Q: What does r2SCAN0 give for Mg₂TiO₄ (dimagnesium titanate) [Pbam]?
A: The calculated largest gap near E_F is 5.329 eV and the calculated HOMO-LUMO gap is 5.329 eV.

Task: estimate the MS0 result for Al-site Si (4-fold site) in ordered MgIn₀.₅Al₁.₅O₄ [C2/m] (1 in every 6 substituted).
Answer: calculated largest gap near E_F 3.561 eV and calculated HOMO-LUMO gap 0.000 eV

Q: What does PBEsol give for As-site Si (site 1 of 5) in Al₅As₅In₂P₂ [R3m] (1 in every 20 substituted)?
A: The calculated largest gap near E_F is 0.918 eV and the calculated HOMO-LUMO gap is 0.000 eV.

Q: What does r2SCAN+rVV10 give for vanadium-site Ru in trirutile O₆Ta₂V (1 in every 4 substituted) (remark: not the ground state)?
A: The calculated largest gap near E_F is 0.240 eV and the calculated HOMO-LUMO gap is 0.240 eV.

Task: estimate the HSE06+SOC result for Bi-site Ti in BiCu₂InSe₄ [I4̄2m] (1 in every 4 substituted) (remark: doubtful: the step to a band edge, which was taken from another method's bands, may not hold here).
Answer: calculated largest gap near E_F 1.036 eV and calculated HOMO-LUMO gap 1.036 eV

Q: What does HSE06 give for N-site Si (site 2 of 2) in phenacite-type trigermanium tetranitride (1 in every 16 substituted)?
A: The calculated largest gap near E_F is 2.715 eV and the calculated HOMO-LUMO gap is 0.000 eV.

Task: estimate the HSE06 result for CsK₂O₈P₂Yb [P3̄m1] (remark: 4f levels left out).
Answer: calculated largest gap near E_F 6.918 eV and calculated HOMO-LUMO gap 6.918 eV

Task: estimate the HISS result for O-site Cl (site 5 of 6) in Cu₃K₂O₁₂Se₄ [P1̄] (1 in every 24 substituted) (remark: doubtful).
Answer: calculated largest gap near E_F 1.131 eV

Task: estimate the HSE06 result for a neutral vacant N site (next to 3 Ge) in Ge₅N₈Zr [I4̄] (28 atoms per supercell).
Answer: calculated largest gap near E_F 0.697 eV, calculated HOMO-LUMO gap 0.450 eV, total magnetization of the cell 1 Bohr magnetons and highest spin magnetic moment among all atomic sites 0.132 Bohr magnetons

Q: What does MN12-L give for O₈Si₃Zn₂ [C2/m]?
A: The calculated largest gap near E_F is 3.635 eV and the calculated HOMO-LUMO gap is 3.635 eV.

Q: What does HSE06+D3 give for Ga₁₈S₆Se₁₁Te [P31m]?
A: The calculated largest gap near E_F is 1.883 eV and the calculated HOMO-LUMO gap is 1.883 eV.

Task: estimate the PBEsol0 result for Zn-site Re in gahnite (zinc aluminate) (1 in every 8 substituted) (remark: doubtful: a missing or small moment may come from starting with too little spin, or none).
Answer: calculated largest gap near E_F 3.954 eV, total magnetization of the cell 0.999 Bohr magnetons and highest spin magnetic moment among all atomic sites 0.750 Bohr magnetons

Task: estimate the HSE06 result for S substituting for N in pyrite-type GeN2 [Pa-3] (1 in 16).
Answer: calculated largest gap near E_F 2.570 eV and calculated HOMO-LUMO gap 0.000 eV

Task: estimate the HSEsol result for a neutral vacant F site (site 2 of 5) in AgBaF₅ [P1̄] (28 atoms per supercell).
Answer: calculated largest gap near E_F 3.638 eV, calculated HOMO-LUMO gap 2.299 eV, total magnetization of the cell 1 Bohr magnetons and highest spin magnetic moment among all atomic sites 0.567 Bohr magnetons

Q: What does PBEsol give for Se-site Sb (4-fold site) in CaSe₄Y₂ [P2/m] (1 in every 16 substituted) (remark: doubtful)?
A: The calculated largest gap near E_F is 0.295 eV.

Q: What does HSE06 give for CuS₃ScSn [P2₁/m]?
A: The calculated largest gap near E_F is 1.585 eV and the calculated HOMO-LUMO gap is 1.585 eV.

Task: estimate the DD-RSH-CAM result for ordered Cd₀.₂₅Hg₀.₂₅Zn₀.₅Te [Amm2].
Answer: calculated largest gap near E_F 1.375 eV and calculated HOMO-LUMO gap 1.375 eV

Task: estimate the HSE06 result for a neutral H interstitial defect in ordered AlAs₀.₂Sb₀.₈ [I4̄] (40 atoms per supercell).
Answer: calculated largest gap near E_F 0.903 eV, calculated HOMO-LUMO gap 0.663 eV, total magnetization of the cell 1 Bohr magnetons and highest spin magnetic moment among all atomic sites 0.325 Bohr magnetons

Q: What does AM05 give for a neutral Sb vacancy in CsLi2Sb [Pmmn] (32-atom cell) (remark: doubtful: the moment doesn't fit the electron count, so bands are partly filled on this k-mesh)?
A: The calculated largest gap near E_F is 0.499 eV and the calculated HOMO-LUMO gap is 0.000 eV.

Q: What does mBEEF give for ordered W₀.₂₅Mo₀.₇₅S₀.₅Te₁.₅ [Imm2]?
A: The calculated largest gap near E_F is 0.567 eV and the calculated HOMO-LUMO gap is 0.567 eV.

Task: estimate the AM05 result for neutral antisite P on the As sublattice (site 3 of 3) in Al₆As₃P₂Sb [P3m1] (48 atoms per supercell).
Answer: calculated largest gap near E_F 0.474 eV and calculated HOMO-LUMO gap 0.474 eV

Q: What does HSE06 give for Cd₂GeSe₄ [I4̄2m]?
A: The calculated largest gap near E_F is 2.276 eV and the calculated HOMO-LUMO gap is 2.276 eV.

Task: estimate the r2SCAN+D4 result for a sheet of Ag₂CdP₂S₆.
Answer: calculated largest gap near E_F 2.496 eV and calculated HOMO-LUMO gap 2.496 eV

Task: estimate the HISS result for ordered Mg₀.₅Cd₀.₅GeP₂ [I4̄].
Answer: calculated largest gap near E_F 2.410 eV and calculated HOMO-LUMO gap 2.410 eV

Task: estimate the LDA result for Sn-site Ga (next to 3 S and 3 Se) in Ge₂SSe₂Sn [P3m1] (dopant: Ga, 16.7%).
Answer: calculated largest gap near E_F 0.237 eV and calculated HOMO-LUMO gap 0.000 eV

Q: What does HISS give for a neutral vacant Se site (site 2 of 3) in Mg₂S₃Se₃Zn₄ [Pm] (24 atoms per supercell)?
A: The calculated largest gap near E_F is 2.440 eV and the calculated HOMO-LUMO gap is 2.440 eV.

Q: What does DD-r2SCANH give for a neutral Al vacancy in InGa2AlO6 [R-3] (40-atom cell)?
A: The calculated largest gap near E_F is 3.403 eV, the calculated HOMO-LUMO gap is 1.115 eV, the total magnetization of the cell is 3 Bohr magnetons and the highest spin magnetic moment among all atomic sites is 0.393 Bohr magnetons.

Q: What does DSH give for Al₇AsP₆ [Imm2]?
A: The calculated largest gap near E_F is 2.379 eV and the calculated HOMO-LUMO gap is 2.379 eV.

Q: What does HSE06 give for ordered W₀.₂₅Mo₀.₇₅S₀.₅Se₁.₅ [Pm]?
A: The calculated largest gap near E_F is 1.387 eV and the calculated HOMO-LUMO gap is 1.387 eV.

Task: estimate the vdW-DF-cx result for a neutral Te interstitial in MgTe₇Zn₆ [R3m] (42 atoms per supercell).
Answer: calculated largest gap near E_F 1.346 eV and calculated HOMO-LUMO gap 1.346 eV

Task: estimate the HSE06 result for K substituting for Sr in CsSrF3 [Pm-3m] (1 in 8).
Answer: calculated largest gap near E_F 6.065 eV, total magnetization of the cell 1 Bohr magnetons and highest spin magnetic moment among all atomic sites 0.162 Bohr magnetons

Task: estimate the HSE06 result for Ga₇PSb₆ [P1].
Answer: calculated largest gap near E_F 0.725 eV and calculated HOMO-LUMO gap 0.725 eV